Simulation summary

1. GaAg2 (P-62m): r2SCAN+rVV10 formation energy -0.02 eV/atom
2. Mg2Rh3In (Cmmm): r2SCAN meta-GGA bulk modulus 144 GPa
3. HfTiZnN (Cmcm): r2SCAN meta-GGA formation energy -1.19 eV/atom
4. LiIn2I3 (Pnma): r2SCAN meta-GGA formation energy -0.79 eV/atom
5. Cd15Be8ZrO24 (P1): r2SCAN meta-GGA theoretical band gap 0.00 eV
6. MoNbB (Cmcm), (111) facet: GGA-PBEsol surface energy 3.18 J/m2
7. InCu2S3 (Fdd2), neutral point defect Vac_Cu: r2SCAN meta-GGA change of the net moment by a vacancy 0.00 μB
8. Tl2Hg (I4/mmm): r2SCAN+rVV10 volume 27.6 Å³/atom
9. HfZnN2 (P3m1): r2SCANh theoretical least direct gap 3.67 eV, density 9.39 g/cm³, energy above competing phases -73 meV/atom
10. Zn3V2O8 (Cmce): r2SCAN meta-GGA energy of a vacancy of O in a face 3.27 eV
11. TiHf2N3 (P-3m1), (01-12) facet: r2SCAN meta-GGA surface energy 1.59 J/m2
12. CoAl2 (Fd-3m): r2SCAN meta-GGA bulk modulus 144 GPa
13. MgTeO4 (P2/c): HSE06+D3 magnetic moment 0.00 μB/atom
14. CuNb (Pmmn): r2SCAN+rVV10 bulk modulus 177 GPa
15. Hg7Cd8IrSe8S8 (P1): r2SCAN+rVV10 bulk modulus 59 GPa
16. Pt8V (I4/mmm), (110) facet: r2SCAN meta-GGA work function 5.44 eV
17. M-type LuTaO4 (C2/c): r2SCAN meta-GGA bulk modulus 174 GPa
18. Y2CoAl4Ge2 (I4/mmm), (001) surface, no spin: r2SCAN meta-GGA surface energy 0.99 J/m2
19. ZnCdMg2S4 (I-42m): r2SCAN meta-GGA density 3.29 g/cm³, energy above competing phases 20 meV/atom, cohesive energy 3.48 eV/atom
20. AuRhCa (Imma): r2SCAN meta-GGA volume 19.2 Å³/atom
21. MgGa(HPO4)(PO4)·2H2O (P2_1), (10-1) facet: r2SCAN+rVV10 surface energy 0.95 J/m2
22. Ti6O2N (P-31m), (2-1-11) facet: r2SCAN meta-GGA surface energy 1.90 J/m2
23. ZrMo3B2C2 (Amm2), (001) surface: RPBE adsorption energy of whole N2 in RPBE -0.20 eV
24. Al2InPd5 (I4/mmm): r2SCAN with the RPA's correction mean energy of a set of vacancies with the RPA's correction 1.01 eV
25. SnMoO4 (Cmmm), neutral O vacancy: r2SCAN meta-GGA change of the net moment by a vacancy 0.00 μB
26. CuYOSe (P4/nmm): PBE0 formation energy -2.18 eV/atom
27. Be3Pd2Ir (P4/mmm), (001) facet: PET-MAD adsorption energy of whole H2 by a learned potential, which relaxed the structures -0.15 eV
28. AlFe2Sm (Pmma), (001) facet: r2SCAN meta-GGA (remark: on (001), next to Al and Sm, at a higher saddle than the lowest, with the bond at 1.19 Å) transition-state energy for splitting N2 in r2SCAN 0.256 eV
29. CoZr5Sb3 (P6_3/mcm): r2SCAN+rVV10 magnetic moment 0.00 μB/atom
30. W3Bi17O34 (P1): r2SCAN meta-GGA bulk modulus 50 GPa
31. Cu3PdLi3 (P6_3/m), (41-50) facet: r2SCAN meta-GGA work function 2.91 eV
32. In8Sc7BiSe16 (C2/m), (100) facet: r2SCAN meta-GGA surface energy 0.34 J/m2